Simulation summary

Crystal & Space group & Case & Method & Remark & Highest optical phonon frequency at Γ [cm-1] \\
\hline
barium aluminum niobate & Fm3̄m, cubic & - & DFT (r2SCAN) & without LO-TO splitting & 761 \\
Y₂PdAg & P4/mmm, tetragonal & - & DFT (r2SCAN) & without LO-TO splitting & 173 \\
Ta₄Nb₃ & P6/mmm, hexagonal & under biaxial strain of -3.6% in the (0001) plane & hybrid DFT (HSE06) & without LO-TO splitting & 358 \\
ordered KLiSe₀.₅Te₀.₅ & P4mm, tetragonal & uniaxially strained by +2.4% along [110] & HISS & without LO-TO splitting & 349 \\
GaAl2NP2 & Imm2 & at 4.5 GPa & DFT-PBEsol & without LO-TO splitting & 723 \\
ordered Hf₀.₅Zr₀.₅SeTe & P3m1, trigonal & - & optB88-vdW & without LO-TO splitting & 235 \\
InAl₂BAs₄ & R3m, rhombohedral & - & DFT-PBEsol & without LO-TO splitting & 619 \\
Hf₂V₃Ni & R3̄m, rhombohedral & - & PET-OMat-S (machine-learned potential) & without LO-TO splitting & 296 \\
YZrAu2Ge2 & P3m1 & - & DFT-PBEsol & without LO-TO splitting & 203 \\
Ba3PCl3 & Pm-3m & - & DFT-PBEsol & without LO-TO splitting & 162 \\
PtPd₂ & P3̄m1, trigonal & under biaxial strain of +1% in the (0001) plane & EAM (force field) & without LO-TO splitting & 193 \\
H₃F₂ & P1, triclinic & P = 6 GPa & r²SCAN+D3(BJ) & without LO-TO splitting & 4488 \\